orthorhombic GdCuAl$_2$ in Cmmm, No. 65 by r²SCAN => Drude plasma energy ħΩ_p 3.80 eV, rms band velocity at the Fermi level 4.89 ×10⁵ m/s, ρλ 17.7 ×10⁻¹⁶ Ω m², minimum plasma frequency 3.17 eV, maximum Drude plasma frequency 4.31 eV, ρλ product along the best axis 13.6 ×10⁻¹⁶ Ω m²
orthorhombic NaAuSn in Pnma, No. 62 by r²SCAN => Drude plasma energy ħΩ_p 4.04 eV, rms band velocity at the Fermi level 8.06 ×10⁵ m/s, ρλ 25.4 ×10⁻¹⁶ Ω m², minimum plasma frequency 3.16 eV, maximum Drude plasma frequency 4.49 eV, ρλ product along the best axis 20.5 ×10⁻¹⁶ Ω m²
YZr2Cu in P4mm by r²SCAN => Drude plasma energy ħΩ_p 3.12 eV, rms band velocity at the Fermi level 2.95 ×10⁵ m/s, ρλ 16.1 ×10⁻¹⁶ Ω m², minimum plasma frequency 1.99 eV, maximum Drude plasma frequency 3.54 eV, ρλ product along the best axis 12.4 ×10⁻¹⁶ Ω m²
orthorhombic LaFeRu in Imma, No. 74 by r²SCAN => Drude plasma energy ħΩ_p 2.37 eV, rms band velocity at the Fermi level 2.51 ×10⁵ m/s, ρλ 24.0 ×10⁻¹⁶ Ω m², minimum plasma frequency 2.28 eV, maximum Drude plasma frequency 2.53 eV, ρλ product along the best axis 22.2 ×10⁻¹⁶ Ω m²
tetragonal Mg$_4$PdCu in I422, No. 97 by r²SCAN => Drude plasma energy ħΩ_p 6.71 eV, rms band velocity at the Fermi level 9.30 ×10⁵ m/s, ρλ 10.7 ×10⁻¹⁶ Ω m², minimum plasma frequency 6.18 eV, maximum Drude plasma frequency 6.95 eV, ρλ product along the best axis 10.4 ×10⁻¹⁶ Ω m²
Ca2Au3Zn4Ga in P-4m2 by r²SCAN => Drude plasma energy ħΩ_p 5.52 eV, rms band velocity at the Fermi level 7.49 ×10⁵ m/s, ρλ 13.0 ×10⁻¹⁶ Ω m², minimum plasma frequency 3.60 eV, maximum Drude plasma frequency 6.27 eV, ρλ product along the best axis 10.2 ×10⁻¹⁶ Ω m²
orthorhombic TiTaB$_2$ in Amm2, No. 38 by r²SCAN => Drude plasma energy ħΩ_p 4.99 eV, rms band velocity at the Fermi level 5.33 ×10⁵ m/s, ρλ 11.1 ×10⁻¹⁶ Ω m², minimum plasma frequency 3.81 eV, maximum Drude plasma frequency 6.69 eV, ρλ product along the best axis 6.43 ×10⁻¹⁶ Ω m²
tetragonal Sr$_2$Zn$_3$InGa$_4$ in P$\bar{4}$m2, No. 115 by r²SCAN => Drude plasma energy ħΩ_p 5.32 eV, rms band velocity at the Fermi level 8.63 ×10⁵ m/s, ρλ 15.5 ×10⁻¹⁶ Ω m², minimum plasma frequency 4.43 eV, maximum Drude plasma frequency 5.71 eV, ρλ product along the best axis 13.7 ×10⁻¹⁶ Ω m²
monoclinic La$_2$IrPt in P2$_1$/m, No. 11 by r²SCAN => Drude plasma energy ħΩ_p 4.41 eV, rms band velocity at the Fermi level 6.20 ×10⁵ m/s, ρλ 16.2 ×10⁻¹⁶ Ω m², minimum plasma frequency 3.99 eV, maximum Drude plasma frequency 4.66 eV, ρλ product along the best axis 14.5 ×10⁻¹⁶ Ω m²
cubic Mn$_2$CrGe in F$\bar{4}$3m, No. 216 by r²SCAN => Drude plasma energy ħΩ_p 3.86 eV, rms band velocity at the Fermi level 4.28 ×10⁵ m/s, ρλ 14.9 ×10⁻¹⁶ Ω m², spin polarization of the current -38 %
rhombohedral Mg$_5$Al$_9$ in R$\bar{3}$m, No. 166 by r²SCAN => Drude plasma energy ħΩ_p 5.85 eV, rms band velocity at the Fermi level 7.83 ×10⁵ m/s, ρλ 11.9 ×10⁻¹⁶ Ω m², minimum plasma frequency 5.55 eV, maximum Drude plasma frequency 5.99 eV, ρλ product along the best axis 11.5 ×10⁻¹⁶ Ω m²
westerveldite (FeAs) by r²SCAN => Drude plasma energy ħΩ_p 1.01 eV, rms band velocity at the Fermi level 2.63 ×10⁵ m/s, ρλ 139 ×10⁻¹⁶ Ω m², minimum plasma frequency 0.82 eV, maximum Drude plasma frequency 1.24 eV, ρλ product along the best axis 95.6 ×10⁻¹⁶ Ω m²
Th2Zn17-type Y$_2$Fe$_{17}$N$_3$ by r²SCAN => Drude plasma energy ħΩ_p 1.97 eV, rms band velocity at the Fermi level 2.08 ×10⁵ m/s, ρλ 30.2 ×10⁻¹⁶ Ω m², minimum plasma frequency 1.87 eV, maximum Drude plasma frequency 2.16 eV, ρλ product along the best axis 27.7 ×10⁻¹⁶ Ω m²
orthorhombic ordered Ba$_{2.5}$Sr$_{0.5}$Ag in Immm, No. 71 by r²SCAN => Drude plasma energy ħΩ_p 2.18 eV, rms band velocity at the Fermi level 3.28 ×10⁵ m/s, ρλ 36.6 ×10⁻¹⁶ Ω m², minimum plasma frequency 1.76 eV, maximum Drude plasma frequency 2.39 eV, ρλ product along the best axis 30.8 ×10⁻¹⁶ Ω m²
tetragonal K$_4$PdO$_4$ in I4/m, No. 87 by r²SCAN => Drude plasma energy ħΩ_p 1.02 eV, rms band velocity at the Fermi level 1.22 ×10⁵ m/s, ρλ 58.4 ×10⁻¹⁶ Ω m², minimum plasma frequency 0.24 eV, maximum Drude plasma frequency 1.73 eV, ρλ product along the best axis 20.2 ×10⁻¹⁶ Ω m²
tetragonal Mg$_5$ZnGa in P4/mmm, No. 123 by r²SCAN => Drude plasma energy ħΩ_p 7.08 eV, rms band velocity at the Fermi level 10.5 ×10⁵ m/s, ρλ 10.9 ×10⁻¹⁶ Ω m², minimum plasma frequency 7.01 eV, maximum Drude plasma frequency 7.23 eV, ρλ product along the best axis 10.7 ×10⁻¹⁶ Ω m²
orthorhombic V$_3$B$_4$ in Immm, No. 71 by r²SCAN => Drude plasma energy ħΩ_p 4.87 eV, rms band velocity at the Fermi level 4.51 ×10⁵ m/s, ρλ 9.66 ×10⁻¹⁶ Ω m², minimum plasma frequency 4.62 eV, maximum Drude plasma frequency 5.24 eV, ρλ product along the best axis 8.10 ×10⁻¹⁶ Ω m²
orthorhombic Yb$_2$Au in Pnma, No. 62 by r²SCAN => Drude plasma energy ħΩ_p 2.29 eV, rms band velocity at the Fermi level 2.36 ×10⁵ m/s, ρλ 24.7 ×10⁻¹⁶ Ω m², minimum plasma frequency 1.85 eV, maximum Drude plasma frequency 2.63 eV, ρλ product along the best axis 20.0 ×10⁻¹⁶ Ω m²
Y4SiPTe2 in P2/m by r2SCAN+rVV10 => Drude plasma energy ħΩ_p 3.41 eV, rms band velocity at the Fermi level 6.44 ×10⁵ m/s, ρλ 28.2 ×10⁻¹⁶ Ω m², minimum plasma frequency 2.83 eV, maximum Drude plasma frequency 3.70 eV, ρλ product along the best axis 24.6 ×10⁻¹⁶ Ω m²
rhombohedral YMgSe$_2$ in R3m, No. 160 by r²SCAN => Drude plasma energy ħΩ_p 0.69 eV, rms band velocity at the Fermi level 2.11 ×10⁵ m/s, ρλ 262 ×10⁻¹⁶ Ω m², minimum plasma frequency 0.49 eV, maximum Drude plasma frequency 0.77 eV, ρλ product along the best axis 203 ×10⁻¹⁶ Ω m²
tetragonal YSc$_2$ZnO in P4/mmm, No. 123 by r²SCAN => Drude plasma energy ħΩ_p 3.00 eV, rms band velocity at the Fermi level 3.83 ×10⁵ m/s, ρλ 20.8 ×10⁻¹⁶ Ω m², minimum plasma frequency 2.97 eV, maximum Drude plasma frequency 3.07 eV, ρλ product along the best axis 20.6 ×10⁻¹⁶ Ω m²
LaCu9Ag2 in R-3m by r²SCAN => Drude plasma energy ħΩ_p 4.18 eV, rms band velocity at the Fermi level 5.13 ×10⁵ m/s, ρλ 15.6 ×10⁻¹⁶ Ω m², minimum plasma frequency 3.94 eV, maximum Drude plasma frequency 4.64 eV, ρλ product along the best axis 13.8 ×10⁻¹⁶ Ω m²
orthorhombic NiPt$_5$Cu$_6$ in Immm, No. 71 by r²SCAN => Drude plasma energy ħΩ_p 5.09 eV, rms band velocity at the Fermi level 4.56 ×10⁵ m/s, ρλ 10.1 ×10⁻¹⁶ Ω m², minimum plasma frequency 4.81 eV, maximum Drude plasma frequency 5.58 eV, ρλ product along the best axis 8.49 ×10⁻¹⁶ Ω m²
Sr2Cu4InSn3 in P-4m2 by r²SCAN => Drude plasma energy ħΩ_p 5.35 eV, rms band velocity at the Fermi level 7.84 ×10⁵ m/s, ρλ 13.9 ×10⁻¹⁶ Ω m², minimum plasma frequency 4.80 eV, maximum Drude plasma frequency 5.61 eV, ρλ product along the best axis 12.5 ×10⁻¹⁶ Ω m²
orthorhombic Sr$_2$PtCu$_3$ in Pmm2, No. 25 by r²SCAN => Drude plasma energy ħΩ_p 4.33 eV, rms band velocity at the Fermi level 6.58 ×10⁵ m/s, ρλ 18.3 ×10⁻¹⁶ Ω m², minimum plasma frequency 3.74 eV, maximum Drude plasma frequency 4.67 eV, ρλ product along the best axis 15.3 ×10⁻¹⁶ Ω m²
tetragonal Ni$_2$Zn$_3$ in P4/mmm, No. 123 by r²SCAN => Drude plasma energy ħΩ_p 5.35 eV, rms band velocity at the Fermi level 5.52 ×10⁵ m/s, ρλ 10.4 ×10⁻¹⁶ Ω m², minimum plasma frequency 4.73 eV, maximum Drude plasma frequency 5.63 eV, ρλ product along the best axis 8.93 ×10⁻¹⁶ Ω m²
La4MgNi2 in Cc by r²SCAN => Drude plasma energy ħΩ_p 1.59 eV, rms band velocity at the Fermi level 1.69 ×10⁵ m/s, ρλ 35.1 ×10⁻¹⁶ Ω m², minimum plasma frequency 1.43 eV, maximum Drude plasma frequency 1.73 eV, ρλ product along the best axis 30.8 ×10⁻¹⁶ Ω m²
orthorhombic Ti$_3$AgC in Cmcm, No. 63 by r²SCAN => Drude plasma energy ħΩ_p 2.87 eV, rms band velocity at the Fermi level 2.42 ×10⁵ m/s, ρλ 15.1 ×10⁻¹⁶ Ω m², minimum plasma frequency 2.06 eV, maximum Drude plasma frequency 3.44 eV, ρλ product along the best axis 11.0 ×10⁻¹⁶ Ω m²
AgAuIn2 in Amm2 by r²SCAN => Drude plasma energy ħΩ_p 7.48 eV, rms band velocity at the Fermi level 12.3 ×10⁵ m/s, ρλ 11.1 ×10⁻¹⁶ Ω m², minimum plasma frequency 7.14 eV, maximum Drude plasma frequency 7.93 eV, ρλ product along the best axis 10.0 ×10⁻¹⁶ Ω m²
orthorhombic Y$_2$Mg in Cmcm, No. 63 by r²SCAN => Drude plasma energy ħΩ_p 2.61 eV, rms band velocity at the Fermi level 2.75 ×10⁵ m/s, ρλ 21.2 ×10⁻¹⁶ Ω m², minimum plasma frequency 2.48 eV, maximum Drude plasma frequency 2.86 eV, ρλ product along the best axis 17.2 ×10⁻¹⁶ Ω m²
hexagonal CaCuSb in P$\bar{6}$m2, No. 187 by r²SCAN => Drude plasma energy ħΩ_p 1.33 eV, rms band velocity at the Fermi level 3.08 ×10⁵ m/s, ρλ 118 ×10⁻¹⁶ Ω m², minimum plasma frequency 0.73 eV, maximum Drude plasma frequency 1.54 eV, ρλ product along the best axis 96.4 ×10⁻¹⁶ Ω m²
tetragonal Ba$_2$Rh$_4$Sn$_3$Bi in P$\bar{4}$m2, No. 115 by r²SCAN => Drude plasma energy ħΩ_p 3.37 eV, rms band velocity at the Fermi level 4.26 ×10⁵ m/s, ρλ 20.0 ×10⁻¹⁶ Ω m², minimum plasma frequency 1.50 eV, maximum Drude plasma frequency 3.98 eV, ρλ product along the best axis 14.4 ×10⁻¹⁶ Ω m²